First-principles data

Within r²SCAN+U, InGaV2O6 (C2/m) is found to have a highest magnetic moment on any atom of 1.52 μ_B and an energy gain of the FM state over the most stable alternative spin configuration of -24 meV per magnetic atom.
Within r2SCAN, the (111) face of Nb2Mn (P42/mnm) is found to have a specific surface energy of 2.47 J/m^2.
Ca2SiO4 (P4/mmm) was studied in r2SCAN, where its formation enthalpy equals -3.14 eV atom⁻¹. When Ca2SiO4 (phase not stated) is measured, the formation enthalpy is -539 kcal/mol (298 K).
Within r²SCAN+U, MnRhZrO5 (P21/c) is found to have a formation enthalpy of -2.34 eV atom⁻¹.
MnCoAs (P-62m) was studied in r2SCAN, where its bulk modulus B equals 135 GPa.
Within r2SCAN, Li2RuNbO6 (R3) is found to have a t_max (frontier d bands) of 0.138 eV, a spread in frontier d-orbital energies εd of 0.07 eV, a bandwidth W of the frontier d manifold of 1.07 eV and a dimensionality of the network of ions linked by large transfer integrals of 3.
Within G₀W₀@HSE06 with spin-orbit coupling, LiCdBi (Pnma) (start: HSE06) is found to have a G₀W₀ margin of the topological class of 0.45 eV, a signed inversion gap at the G0W0 level (negative when bands are inverted) of -0.45 eV and a lasting inversion energy from one-shot GW of -0.45 eV.
Within r2SCAN, Fe2AsSe3 (Pm) is found to have a shear elastic modulus of 93 GPa and a Young's modulus of 221 GPa.
Within r²SCAN+U, CuAl2O4 (I-4) is found to have a bulk modulus B of 117 GPa.
Within r²SCAN+rVV10, ThTe2 (Immm) is found to have an atomic volume of 32.1 A^3/atom.
Within r²SCAN+rVV10, SnRu2Se4 (Fd-3m) is found to have an atomic volume of 22.1 A^3/atom.
Within r2SCAN, LiMn2RhPt2 (P4/mmm) is found to have a bulk modulus B of 125 GPa.